We ran DFT-r2SCAN on Y3Cu2Sn4 (C2/m, monoclinic) and found that its L* (CIELAB colour) is 76, its CIELAB a* is 2, its b* value is 0.00 and its chroma C* is 2.

When rock salt terbium monosulfide is calculated with DFT-r2SCAN, the L* (CIELAB colour) is 92, the CIELAB a* is -5, the b* value is 27 and the chroma C* is 27.

We ran DFT-r2SCAN on ScMg2Au (F-43m) and found that its L* (CIELAB colour) is 71, its CIELAB a* is 5, its b* value is 5 and its chroma C* is 7.

We ran DFT-r2SCAN on NbCoRhZn (F-43m, cubic) and found that its L* (CIELAB colour) is 79, its CIELAB a* is -1, its b* value is -2 and its chroma C* is 3.

We ran DFT-r2SCAN on LaNiCN (P4/nmm, tetragonal) and found that its L* (CIELAB colour) is 62, its CIELAB a* is -3, its b* value is -7 and its chroma C* is 8.

We ran DFT-r2SCAN on Ca4Mg3Ga (P4/mmm) and found that its L* (CIELAB colour) is 82, its CIELAB a* is 0.00, its b* value is 5 and its chroma C* is 5.

We ran DFT-r2SCAN on MgZrInAl (Pmmm, orthorhombic) and found that its L* (CIELAB colour) is 78, its CIELAB a* is 0.00, its b* value is 2 and its chroma C* is 2.

We ran DFT-r2SCAN on VCr4Al (P4/mmm, tetragonal) and found that its L* (CIELAB colour) is 77, its CIELAB a* is 1, its b* value is -2 and its chroma C* is 2.

We ran DFT-r2SCAN on BaAgAlSn2 (I-4m2, tetragonal) and found that its L* (CIELAB colour) is 80, its CIELAB a* is 0.00, its b* value is 0.00 and its chroma C* is 0.00.

We ran DFT-r2SCAN on CaRuSn (P4/nmm, tetragonal) and found that its L* (CIELAB colour) is 70, its CIELAB a* is 8, its b* value is -3 and its chroma C* is 8.

We ran DFT-r2SCAN on CoRuAl2 (P4/mmm, tetragonal) and found that its L* (CIELAB colour) is 75, its CIELAB a* is -4, its b* value is 3 and its chroma C* is 5.

We ran DFT-r2SCAN on CuAg9 (Cmmm, orthorhombic) and found that its L* (CIELAB colour) is 97, its CIELAB a* is 0.00, its b* value is 11 and its chroma C* is 11.

When Ni4Cu3Zn2 (C2/m, monoclinic) is calculated with DFT-r2SCAN, the L* (CIELAB colour) is 80, the CIELAB a* is 2, the b* value is 3 and the chroma C* is 4.

We ran DFT-r2SCAN on MgZrZn (I4mm) and found that its L* (CIELAB colour) is 76, its CIELAB a* is 6, its b* value is -2 and its chroma C* is 6.

We ran DFT-r2SCAN on Ba3Mg7Zn2 (R-3m, rhombohedral) and found that its L* (CIELAB colour) is 83, its CIELAB a* is 0.00, its b* value is 1 and its chroma C* is 1.

We ran DFT-r2SCAN on YScGa4 (Immm, orthorhombic) and found that its L* (CIELAB colour) is 74, its CIELAB a* is 3, its b* value is 0.00 and its chroma C* is 3.